First-principles data

[HSE06] HfSiO4 in I41/amd, Al on Si's site, charge +1, spin 1, about C2 symmetry, nucleus: O with 1 Si at 1.63 Å and 2 Hf at 2.11 to 2.32 Å, 2.75 Å from the atom with the most spin, mean of 2 alike (remark: a lower, rearranged state exists): p contribution to the site's PAW-sphere spin magnetisation = 0.032 electrons
[r2SCAN] amorphous InZnO_x (In/Zn = 1/3), O atom (bonded to 1 In and 3 Zn; 3.40 Å from the defect) at an O vacancy holding one H (charge +1; as H on metal; the missing O was bonded to 2 In and 1 Zn; nearest metals Zn at 1.8 Å, In at 2.1 Å, Zn at 2.7 Å, In at 2.7 Å and Zn at 2.9 Å) (remark: not checked against measurements; a learned potential made the glass; includes a lasting rearrangement of the glass; without the cell's charged background, about 0.2 eV higher per unit of positive charge; with the core hole its sign may differ): initial-state O 1s core-level binding energy shift relative to the O average in the defect-free film = 0.17 eV, initial-state chemical shift of the O 1s XPS binding energy from the same atom's defect-free value = 0.14 eV
[ωB97M-V//PBE0-D3(BJ)] the gas-phase reaction Sb(tBu)3 → SbH(tBu)2 + Me2C=CH2 (remark: not checked against measurements): ΔH_298K for the reaction = 68.0 kJ/mol, Gibbs free energy of reaction at 298 K and 1 bar = 8 kJ/mol, Gibbs free energy of reaction at 500 K and 1 bar = -33 kJ/mol, Gibbs free energy of reaction at 700 K and 1 bar = -73 kJ/mol
[r2SCAN] AlN:B (4.17 cat%), layered hexagonal structure with the layers fixed flat, in-plane cell vectors of the wurtzite phase's (0001) plane scaled by +3% biaxial strain, one special quasi-random Al46B2N48 cell (remark: not checked against measurements): film energy relative to the wurtzite-type film = 239.6 meV per formula unit
[r2SCAN] amorphous InGaZnO_x (In/Ga/Zn molar ratio 2/1/3), O atom (bonded to 1 In and 3 Zn; 2.72 Å from the defect) at interstitial H (charge -1; as H on metal; nearest metals Zn at 1.6 Å, Zn at 1.9 Å, Zn at 2.1 Å, Zn at 2.3 Å and Zn at 3.0 Å) (remark: such values missed their lab check; a learned potential made the glass; usually not the lowest form at this charge; the sign means little, as η is near 1): C_Q (e²qQ/h) of ¹⁷O = -2.84 MHz, electric-field-gradient (EFG) asymmetry η = 0.94
[rev-vdW-DF2//r²SCAN+rVV10] β-Si3N4(0001) with mixed NH2 (6.0 per nm²) and NH (6.0 per nm²) termination, reaction Hf-N-H* + WF6 → Hf-N-WF5* + HF (next cycle's ligand exchange; following N-H* + HfCl4 → N-HfCl3* + HCl and then N-HfCl3* + NH3 → N-HfCl2(NH2)* + HCl and then N-HfCl2(NH2)* + NH3 → N-HfCl(NH2)2* + HCl and then N-HfCl(NH2)2* + NH3 → N-Hf(NH2)3* + HCl; the grafted Hf is bonded to one N and two NH2 of the surface), lateral cell area of 1.50 nm² (remark: r2SCAN+rVV10 missed its lab check on barriers; other bonds change too): activation barrier relative to an intermediate = 0.83 eV, TS energy vs. separated reactants = -1.27 eV, backward barrier from an intermediate = 0.87 eV
[transition-state theory on PBE0-D3(BJ) on r²SCAN+rVV10 geometries] organosilicate glass (SiCOH) with 25% of its bridges as Si-CH2-Si (Si32C16O48H32 model), one NO molecule (remark: not checked against measurements; the glass is a bond-switching model; the search can miss sites where the gas takes an electron or reacts; uncertain by an order of magnitude or more; a real film may be far more permeable): log10 of the permeation coefficient in mol/(m·s·Pa) (low-pressure limit, 25 °C, median of 5 cells) = -23.7, log10 of the permeation coefficient in mol/(m·s·Pa) (low-pressure limit, 200 °C, median of 5 cells) = -20.5, log10 of the permeation coefficient in mol/(m·s·Pa) (low-pressure limit, 400 °C, median of 5 cells) = -18.8
[HSE06 ΔSCF on r²SCAN+rVV10 geometries] α-cristobalite SiO2(101) surface with 4.9 single silanol groups per nm², surface O atom (bonded to H, and to Si of the adsorbate; accepting an H bond from O, donating an H bond to O; 0.9 Å above the adsorbate-free surface's top heavy atom) beside reacted SiH2 (turned into H3OSi (with OH from the slab, on Si)), surface concentration Γ = 0.61 nm⁻² (remark: its lab check passed, but had no case like this; other products may be lower): O 1s core-level binding energy (CLBE, from the surface's pre-adsorption vacuum level, aligned to one measured peak) = 538.15 eV, E_B(O 1s) − E_B(substrate O 1s) = 0.20 eV
[RPBE] a single Ru adatom on one layer of pseudomorphic Pd on Ru(0001) (remark: the same calculation in r2SCAN+rVV10 missed its lab check on metal adatoms; the added element's arrangement is assumed): adsorption energy referenced to the isolated gas-phase atom (negative if bound) = -2.824 eV
[TASK] near-interface oxygen vacancy in a-Al2O3/a-SiO2, d = 5.2 Å from interface 1 into a-Al2O3, local coordination 4 × Al (remark: one site in one model; not converged with the cell's size; the same calculation in HSE06 missed its lab check): (0/-2) charge transition level above the a-Al2O3 VBM = 4.58 eV
[rev-vdW-DF2] SiH4* on Cl-precovered Rh(111), 4.0 Cl nm⁻², lateral cell area: 1.01 nm² (remark: this method missed its lab check on clean surfaces; an adsorbed state may be short-lived; it may split as it lands): ΔE_ads (negative for stable adsorption) = -0.48 eV
[PW6B95-D3(BJ)//ωB97X-D3(BJ)] gas-phase reaction CoCp(CO) + SiH3NHSiH3 → CoH(N(SiH3)2)Cp(CO), second reactant: a molecular model of an imide bridge; surface modeled: silicon nitride (remark: not checked against measurements): 298 K activation enthalpy for the singlet channel measured from the separated-reactant asymptote = 82.7 kJ/mol
[ωB97M-V/SMD//B3LYP-D4] fourth intermediate in the aqueous cleavage of the Si-O bond of Si(OH)F2-OSiH3 (a cluster model of SiO2) by F⁻, 6 further explicit waters, etchant at 1 mol/L, associative path; at this point: adduct: Si(central)–O(leaving) Wiberg index = 0.33, partial charge on the central Si from IAO population analysis = 1.93 e, IAO charge on the leaving O = -0.85 e
[ωB97X-D3(BJ)] gas-phase ligand exchange Sn(N(CH3)2)4 + AlH3 → SnH(N(CH3)2)3 + AlH2(N(CH3)2): reaction entropy ΔS_r (298 K, 1 bar) = 33.0 J/(mol K), change in zero-point energy on reaction = 6.3 kJ/mol
[rev-vdW-DF2//r²SCAN+rVV10] H-capped In0.5Ga0.5P(001)-2×2, reaction H(g) + H* → H2(g) (abstraction by a radical) at a surface P atom, one H per dimer, 1.28 nm² cell (remark: not checked against measurements; one random arrangement of the alloy): reaction energy ΔE, separated reactants → separated products = -1.49 eV
[r²SCAN+rVV10] ZnEt2 adsorbed on bare Si0.5Ge0.5(100), with buckled dimers (p(2×2)), coverage 0.82 per nm², intact (remark: one random arrangement of the alloy; at best metastable, as a reacted form is lower in r2SCAN+rVV10): net Bader charge of the adsorbate = -0.10 e, E_vac(after adsorption) − E_vac(before adsorption) = -0.10 eV